Calculated properties

β-gallium(III) oxide (C2/m), Zn-Cl pair (ZnGa–ClO), ground-state configuration in each charge state by HSE06 (remark: not checked against measurements) => ΔE^f (q = 0, hydrostatic, ΔV/V_0 = -1.5%) 188 meV, ΔE^f (q = 0, hydrostatic, ΔV/V_0 = +1.5%) -184 meV, ΔE_form (-2% biaxial strain, (001) plane, q = 0) 314 meV, ΔE_form (+2% biaxial strain, (001) plane, q = 0) -292 meV, change in defect formation energy at -1% strain under uniaxial stress along [100], charge state 0 18 meV, change in defect formation energy at +1% strain under uniaxial stress along [100], charge state 0 -16 meV